Computed values

When RbAuC2 (P4/mmm) is calculated with r²SCAN, the volume is 26.2 A^3/atom.